crystal & symmetry & functional & remark & result \\
\hline
RbLiBr2 & Cmcm & r2SCAN+rVV10 & - & Vzz at the Rb nucleus -1.02 ×10²¹ V/m²; asymmetry parameter of the electric field gradient at Rb 0.60; magnitude of the Rb quadrupole coupling constant 3.29 MHz; highest pure quadrupole resonance frequency of rubidium 1.74 MHz; Vzz at the Li nucleus -0.035 ×10²¹ V/m²; asymmetry parameter of the electric field gradient at Li 0.64 \\
BaAgO₂ & P4/mmm & DFT (r2SCAN) & - & wavelength of the reflectance dip 480 nm; reflectance at the dip 9 % \\
MoRu₄Ga₃ & I4/mmm & DFT (r2SCAN) & - & bulk resistivity times mean free path along the axis where the product is largest 26.0 ×10⁻¹⁶ Ω m² \\
MoRhIr4 & Cmmm & DFT (r2SCAN) & metallic, and in good metals electrons carry most of the heat & Pugh's ductility index (B/G) 1.66; longitudinal wave speed cL 5.78 km s⁻¹; transverse elastic wave velocity vt 3.34 km s⁻¹; mean acoustic wave velocity 3.71 km s⁻¹; Debye temperature 455 K; theoretical minimum κL 1.2 W m-1 K-1 \\
Rb2CdNp3S8 & Cm & r2SCAN+rVV10 & - & rubidium 4p occupation number per atom 6.0; occupied Rb 4p band centre relative to the VBM -10.55 eV; cadmium 4d occupation number per atom 10; occupied Cd 4d band centre relative to the VBM -7.93 eV; neptunium 6d occupation number per atom 2.3; neptunium 5f occupation number per atom 3.9 \\
C₁₀H₁₆Br₂N₂O₂S & P1̄ & r2SCAN+rVV10 shifted to the HSE06 gap & - & absorption threshold for vertical transitions at α = 1 μm⁻¹ 4.80 eV; calculated absorption threshold measured from the band-gap energy 0.00 eV; absorption threshold for vertical transitions at α = 10 μm⁻¹ 4.84 eV; linear absorption coefficient (direct transitions, 589 nm) 0.00 per μm; maximum theoretical PV efficiency for a 0.5-micrometer-thick absorber (direct absorption only) 0.0 % \\
Hf5Rh3 & P4/mmm & DFT (r2SCAN) & - & R(450 nm) 46 %; R(550 nm) 55 %; R(633 nm) 53 %; R(650 nm) 54 % \\
MnAg₂Au & I4/mmm & DFT (r2SCAN) & - & shortest Ag–Ag distance 2.83 angstrom; first-neighbor distance r(Mn–Au) 2.83 angstrom \\
BaYGa & P4/nmm & DFT (r2SCAN) & - & Ba 5d PDOS at EF (states/eV/Ba atom) 0.14; Y 4d PDOS at EF (states/eV/Y atom) 0.28; Ga 4s PDOS at EF (states/eV/Ga atom) 0.001; Ga 4p PDOS at EF (states/eV/Ga atom) 0.17 \\
Bi₂CuMnSe₅ & Cmc2₁ & r2SCAN+rVV10 & - & elastic constant C55 12.5 GPa; elastic constant C66 14.5 GPa \\
HoAu & Pm-3m & DFT (r2SCAN) & - & average Ho Bader charge 1.64 e; average Au Bader charge -1.64 e \\
Rb₃Nb₂Br₉ & P6₃/mmc & hybrid DFT (HSE06) & - & calculated minimum direct energy gap 1.19 eV \\
MgZn₆Ga₁₂ & R3̄ & DFT (r2SCAN) & - & N(EF) 0.31 per eV per atom \\
Nb₂NiTe₂Se₄ & C2/m & r2SCAN+rVV10 & - & R(450 nm) 38 %; R(550 nm) 35 %; R(633 nm) 38 %; R(650 nm) 38 % \\
Sn₂IF₃ & C222₁ & DFT (r2SCAN) & - & elastic constant C11 20.4 GPa; elastic constant C12 6.1 GPa; elastic constant C13 8.9 GPa; elastic constant C22 18.3 GPa; elastic constant C23 12.8 GPa; elastic constant C33 31.4 GPa \\
Rb₂SrTlSb₂ & Pmc2₁ & r2SCAN+rVV10 & - & N(EF) 0.16 per eV per atom \\